DFT results

| Crystal | Symmetry | System | Method | Result | observed |
|---|---|---|---|---|---|
| Ba5Sb2OSe | P4/mmm | - | r2SCAN | strong-absorption onset (α = 10 μm⁻¹) 1.800 eV; optical reflectivity at a wavelength of 589 nm 29.91 %; refractive index at a wavelength of 589 nm 3.185; k at 589 nm 0.815; refractive index at a wavelength of 193 nm 1.322; k at 193 nm 1.727 | - |
| F3Sb | #40 | - | HSE06+D3 | strong-absorption onset (α = 10 μm⁻¹) 6.087 eV; optical reflectivity at a wavelength of 589 nm 5.686 %; refractive index at a wavelength of 589 nm 1.626; k at 589 nm 0.000; refractive index at a wavelength of 193 nm 2.558; k at 193 nm 0.870 | refractive index = 1.667 (at 589 nm, greatest principal value) |
| As2Ga2ORb2 | #12 | - | r2SCAN | strong-absorption onset (α = 10 μm⁻¹) 2.384 eV; optical reflectivity at a wavelength of 589 nm 25.55 %; refractive index at a wavelength of 589 nm 3.030; k at 589 nm 0.194; refractive index at a wavelength of 193 nm 1.674; k at 193 nm 2.128 | - |
| Cs2TiF2Cl4 | C2/m | - | HSE06 | strong-absorption onset (α = 10 μm⁻¹) 3.954 eV; optical reflectivity at a wavelength of 589 nm 7.347 %; refractive index at a wavelength of 589 nm 1.744; k at 589 nm 0.000; refractive index at a wavelength of 193 nm 1.778; k at 193 nm 0.178 | - |
| InPPd2Zr2 | #122 | - | rMGGAC | strong-absorption onset (α = 10 μm⁻¹) 1.188 eV; optical reflectivity at a wavelength of 589 nm 49.20 %; refractive index at a wavelength of 589 nm 4.587; k at 589 nm 2.213; refractive index at a wavelength of 193 nm 1.834; k at 193 nm 2.276 | - |
| CdLi4N2 | #12 | -2.4% biaxial strain in the (0001) plane | PBE0-1/3 | strong-absorption onset (α = 10 μm⁻¹) 4.037 eV; optical reflectivity at a wavelength of 589 nm 16.51 %; refractive index at a wavelength of 589 nm 2.369; refractive index at a wavelength of 193 nm 1.525; k at 193 nm 1.532 | - |
| InAlCl6 | C2 | +1.5% uniaxial strain along [100], other dimensions held | EV93 | strong-absorption onset (α = 10 μm⁻¹) 4.619 eV; optical reflectivity at a wavelength of 589 nm 8.961 %; refractive index at a wavelength of 589 nm 1.855; k at 589 nm 0.000; refractive index at a wavelength of 193 nm 2.303; k at 193 nm 0.325 | - |
| Ag5F4I | I4/m | - | HSE06 | strong-absorption onset (α = 10 μm⁻¹) 3.726 eV; optical reflectivity at a wavelength of 589 nm 14.48 %; refractive index at a wavelength of 589 nm 2.228; k at 589 nm 0.025; refractive index at a wavelength of 193 nm 1.755; k at 193 nm 1.072 | - |